Computed values

Pb₂AlNbO₆ (Fm-3m)
functional: optB88-vdW
VRH shear modulus G: 90.68 GPa
VRH-averaged elastic modulus E: 231.4 GPa
c11: 265.4 GPa
c12: 125.8 GPa
c44: 108.0 GPa

MoRuCo (P6₃/mmc), +2.25% uniaxial strain along [1-100]
functional: DFT-LDA
DOS near EF (about ±0.2 eV): 0.701 states/eV per atom

Sb₈Se₉ (R-3m)
functional: r2SCAN+D3(BJ)
heat of formation: -0.2 eV atom⁻¹

Pt₃Ni₄Cu (I4/mmm)
functional: DFT (r2SCAN)
remark: doubtful
c44: 119.0 GPa
orbital moment m_orb of the most strongly magnetic element: 0.045 μ_B
Poisson's ratio from the Hill-averaged bulk and shear moduli: 0.329
speed of sound (longitudinal, polycrystalline): 4.814 km s⁻¹
vt (polycrystal): 2.431 km s⁻¹
elastic-constant Debye temperature TD: 348.3 K

Ba₂IrRhAs₂F₂ (P-4m2)
functional: PET-MAD-S 1.6 (machine-learned potential)
heat of formation: -2.1 eV atom⁻¹

Na₃TaF₈ (C2/c), -2% biaxial strain in the (100) plane
functional: hybrid DFT (HSE06)
calculated minimum direct band gap: 7.204 eV

CdZn3S2Te2 (R3m)
functional: DFT (r2SCAN)
remark: doubtful: the gap is so narrow that the bands may be inverted
CBM effective mass: 0.12 m_e

Sc₆AlGaO₂ (Fmmm), -0.5% uniaxial strain along [010]
functional: hybrid DFT (HSE06)
DOS near EF (about ±0.2 eV): 0.410 states/eV per atom
energy relative to the unstrained structure: 0.246 meV per atom
uniaxial stress σ (positive in tension): -0.990 GPa

PbHfS₃ (R3c), -2.4% biaxial strain in the (0001) plane
functional: hybrid DFT (HSE06)
out-of-plane strain ε⊥ for the (0001) orientation: 2.841 %

YN₂ (Fm-3m)
functional: PET-OMat-S (machine-learned potential)
volume per atom: 14 Å^3/atom

Sb₄Te₃ (R-3m)
functional: DFT (r2SCAN)
lattice parameter a: 4.320 angstrom
unit-cell parameter c: 43.11 angstrom
ρ: 6.218 g/cm^3
average nearest-neighbor distance: 3.012 angstrom
lab value: a = 4.26, c = 41.55 Å (laitakarite type)

Ti6MnCo (I4/mmm), at 1.5 GPa
functional: DFT (PBEsol)
volume per atom: 14 Å^3/atom